Computed values

At the r2SCAN level, an O atom (bonded to 1 In and 2 Zn; to 1 In and 3 Zn without the defect; 3.29 Å from the defect) at interstitial H (charge -1; as a hydroxyl; nearest metals Ga at 2.4 Å, Zn at 2.6 Å, Zn at 2.8 Å, In at 2.9 Å and Ga at 3.0 Å) in amorphous oxide with a metal composition of In:Ga:Zn = 4:2:3 (remark: such values missed their lab check; a learned potential made the glass; metals trap two of the electrons, and in HSE06 such forms are almost never as stable as charge +1) shows a ¹⁷O QCC (C_Q) of 4.05 MHz and an asymmetry parameter η of the electric field gradient tensor of 0.72. According to LAK on r²SCAN geometries, an O atom (bonded to 1 In and 2 Ga; 3.57 Å from the defect) at interstitial H (charge -1; as a hydroxyl; nearest metals Ga at 2.4 Å, In at 2.5 Å, In at 2.8 Å, Ga at 2.9 Å and Ga at 3.0 Å) in amorphous indium gallium oxide with an atomic In:Ga ratio of 1:2 (remark: such values missed their lab check; a learned potential made the glass; it may ionize in a larger cell; metals trap two of the electrons, and in HSE06 such forms are almost never as stable as charge +1) has a ¹⁷O QCC (C_Q) of -4.94 MHz. According to r2SCAN, an O atom (bonded to 3 Ga and 1 Zn; 2.79 Å from the defect) at interstitial H (charge +1; as a hydroxyl; nearest metals Ga at 2.3 Å, Zn at 2.5 Å, Ga at 2.5 Å, Ga at 2.5 Å and Zn at 2.8 Å) in amorphous oxide with a metal composition of In:Ga:Zn = 1:4:1 (remark: such values missed their lab check; a learned potential made the glass) has a ¹⁷O QCC (C_Q) of 2.65 MHz and an asymmetry parameter η of the electric field gradient tensor of 0.54. At the HSE06 on r²SCAN geometries level, an O atom (bonded to 1 In and 3 Zn at 1.92 to 2.14 Å) in amorphous oxide with a metal composition of In:Ga:Zn = 1:3:6 (pristine structure from quench run 3) (remark: such values missed their lab check; a learned potential made the glass) shows a ¹⁷O QCC (C_Q) of -1.95 MHz. At the HSE06 on r²SCAN geometries level, an O atom (bonded to 1 In and 3 Zn; 3.38 Å from the defect) at interstitial H (charge -1; as a hydroxyl; nearest metals Zn at 2.2 Å, Zn at 2.4 Å, Zn at 2.4 Å, Ga at 2.6 Å and In at 2.9 Å) in amorphous oxide with a metal composition of In:Ga:Zn = 1:1:4 (remark: such values missed their lab check; a learned potential made the glass; it may ionize in a larger cell; metals trap two of the electrons, and in HSE06 such forms are almost never as stable as charge +1; the sign means little, as η is near 1) shows a ¹⁷O QCC (C_Q) of -3.09 MHz. According to LAK on r²SCAN geometries, an O atom (bonded to 2 In, 1 Ga and 1 Zn at 1.86 to 2.34 Å) in amorphous oxide with a metal composition of In:Ga:Zn = 5:1:6 (pristine structure from quench run 4) (remark: such values missed their lab check; a learned potential made the glass) has a ¹⁷O QCC (C_Q) of -2.96 MHz. According to LAK on r²SCAN geometries, an O atom (bonded to 1 In and 3 Zn; 3.14 Å from the defect) at an O vacancy holding one H (charge +1; as H on metal; the missing O was bonded to 4 Zn; nearest metals Zn at 1.7 Å, Zn at 2.0 Å, Zn at 2.4 Å, Zn at 2.6 Å and Zn at 3.4 Å) in amorphous indium zinc oxide with an atomic In:Zn ratio of 1:3 (remark: such values missed their lab check; a learned potential made the glass; includes a lasting rearrangement of the glass) has a ¹⁷O QCC (C_Q) of -0.98 MHz. According to LAK on r²SCAN geometries, an O atom (bonded to 2 In and 1 Ga; 3.38 Å from the defect) at an O vacancy holding one H (charge +1; as H on metal; the missing O was bonded to 1 In, 1 Ga and 1 Zn; nearest metals Zn at 1.8 Å, Ga at 2.2 Å, In at 2.2 Å, Ga at 3.2 Å and Zn at 3.7 Å) in amorphous InGaZnO4 with a low mass density of 4.75 g cm⁻³ (remark: such values missed their lab check; a learned potential made the glass) has a ¹⁷O QCC (C_Q) of 4.09 MHz. At the LAK on r²SCAN geometries level, an O atom (bonded to 3 In and 1 Ga; 3.99 Å from the defect) at interstitial H (charge -1; as a hydroxyl; nearest metals Zn at 2.4 Å, Ga at 2.9 Å, In at 2.9 Å, In at 2.9 Å and In at 3.0 Å) in amorphous oxide with a metal composition of In:Ga:Zn = 2:1:1 (remark: such values missed their lab check; a learned potential made the glass; it may ionize in a larger cell; metals trap two of the electrons, and in HSE06 such forms are almost never as stable as charge +1; the sign means little, as η is near 1) shows a ¹⁷O QCC (C_Q) of -3.23 MHz. According to LAK on r²SCAN geometries, an O atom (bonded to 2 In and 2 Zn; 3.12 Å from the defect) at interstitial H (charge +1; as a hydroxyl; nearest metals Zn at 2.4 Å, In at 2.5 Å, Ga at 2.6 Å, Ga at 2.9 Å and In at 2.9 Å) in amorphous oxide with a metal composition of In:Ga:Zn = 3:1:2 (remark: such values missed their lab check; a learned potential made the glass; includes a lasting rearrangement of the glass) has a ¹⁷O QCC (C_Q) of 3.51 MHz. According to LAK on r²SCAN geometries, an O atom (bonded to 1 In and 2 Ga; 3.08 Å from the defect) at interstitial H (charge +1; as a hydroxyl; nearest metals Ga at 2.4 Å, Zn at 2.8 Å, In at 2.8 Å, In at 3.4 Å and In at 3.5 Å) in amorphous oxide with a metal composition of In:Ga:Zn = 2:3:1 (remark: such values missed their lab check; a learned potential made the glass) has a ¹⁷O QCC (C_Q) of 4.60 MHz. At the r²SCAN with semicore states level, an O atom (bonded to 3 Ga at 1.89 to 1.93 Å) in amorphous Ga2O3 (defect-free, quenched sample 3) (remark: such values missed their lab check; a learned potential made the glass) shows a ¹⁷O QCC (C_Q) of 6.13 MHz. At the r2SCAN level, an O atom (bonded to 3 In and 1 Ga; 3.94 Å from the defect) at interstitial H (charge -1; as a hydroxyl; nearest metals In at 2.3 Å, Zn at 2.4 Å, In at 2.5 Å, Zn at 2.5 Å and In at 2.7 Å) in amorphous oxide with a metal composition of In:Ga:Zn = 4:1:1 (remark: such values missed their lab check; a learned potential made the glass; it may ionize in a larger cell; metals trap two of the electrons, and in HSE06 such forms are almost never as stable as charge +1; the sign means little, as η is near 1) shows a ¹⁷O QCC (C_Q) of -2.04 MHz and an asymmetry parameter η of the electric field gradient tensor of 0.91. According to r2SCAN, an O atom (bonded to 1 In and 2 Ga; 3.92 Å from the defect) at interstitial H (charge -1; as H on metal; nearest metals Ga at 1.6 Å, In at 2.5 Å, Ga at 3.0 Å, Ga at 3.2 Å and Ga at 3.5 Å) in amorphous indium gallium oxide with an atomic In:Ga ratio of 1:5 (remark: such values missed their lab check; a learned potential made the glass; usually not the lowest form at this charge) has a ¹⁷O QCC (C_Q) of 6.34 MHz and an asymmetry parameter η of the electric field gradient tensor of 0.16. According to HSE06 on r²SCAN geometries, an O atom (bonded to 4 Zn at 1.93 to 2.04 Å) in amorphous indium zinc oxide with an atomic In:Zn ratio of 1:5 (pristine structure from quench run 1) (remark: such values missed their lab check; a learned potential made the glass) has a ¹⁷O QCC (C_Q) of 3.08 MHz. At the r2SCAN level, an O atom (neighbours Ga at 1.85 Å (which has 4 O), Ga at 1.90 Å (4 O), Zn at 2.19 Å (5 O), Ga at 2.26 Å (5 O); 3.11 Å from the defect) at an O vacancy holding one H (charge -1; as H on metal; the missing O was bonded to 1 Ga and 3 Zn; nearest metals Ga at 1.6 Å, Zn at 1.6 Å, Ga at 2.0 Å, Ga at 3.2 Å and Ga at 3.3 Å) in amorphous oxide with a metal composition of In:Ga:Zn = 1:3:2 (remark: such values missed their lab check; a learned potential made the glass; it may ionize in a larger cell; metals trap two of the electrons, and in HSE06 such forms are almost never as stable as charge +1) shows a ¹⁷O QCC (C_Q) of 4.40 MHz and an asymmetry parameter η of the electric field gradient tensor of 0.74.